Simulation summary

According to rVV10, HfSn2S5Se (P3m1) has a compression modulus of 37 GPa.

At the hybrid DFT (HSE06) level, tetragonal IrCuLaP₂ (I4̄m2) shows a compression modulus of 136 GPa.

At the MACE-MPA-0 (machine-learned potential) level, orthorhombic Pd₅RuGeSi₂ (Amm2) shows a compression modulus of 170 GPa.

At the DFT-PBEsol level, monoclinic SnLiNaO₃ (C2) shows a compression modulus of 63 GPa.